DFT results

CsRbLiGaAs2 (C2/m) by HSE06+D3 => V/N 26.0 Å³ per atom
Ti12O25 (Cm) by r²SCAN => density ρ 3.92 g cm⁻³, signed distance to the hull of all other phases (positive above) 38 meV atom⁻¹, cohesive energy (E_coh) 6.64 eV/atom